DFT-r2SCAN gives the (102) surface of Ba2TiO4 [P21/c] a surface energy of 0.71 J/m2.
DFT-HSE06 predicts that Li3Cu2Al5Se4S6 [C222] has a magnetic moment of 0.00 μB/atom.
DFT-r2SCAN gives Ni13Ir8B8 [Fm-3m] a density of 13.13 g/cm³, an energy above competing phases of 40 meV/atom, a cohesive energy of 5.94 eV/atom and a states at Fermi level of 0.51 per eV per atom.
DFT-HSE06 gives CaSnSe2 [R-3m] a computed band gap of 1.44 eV.